{"compound": "aluminium nitride", "system": "substitutional Si on the Al site complexed with substitutional Be on the Al site, charge state 0, C1 symmetry", "method": "HSE06 at r²SCAN's lattice", "average Si–N bond length over 4 bonds to the defect Si [Å]": 1.776, "average Be–N bond length over 3 bonds to the defect Be [Å]": 1.797}
{"compound": "gallium dangling bond back-bonded to three arsenic atoms near the interface of Al2O3 with the (110) surface of In0.5Ga0.5As", "system": "1.2 Å into the In0.5Ga0.5As from interface 1, the upper (110) face of In0.5Ga0.5As against Al2O3, total charge 0, reaction: Ga• + H2O → Ga-OH + H", "method": "DFT-r2SCAN", "remark": "one path at one site in one model; the released atom ends up bonded, not free; a carrier stays in the bands, so the reacting atoms have another charge; not checked against measurements", "barrier for the forward reaction [eV]": 0.28, "back-reaction barrier, E_b,rev [eV]": 1.07, "energy of reaction (final minus initial state) [eV]": -0.79}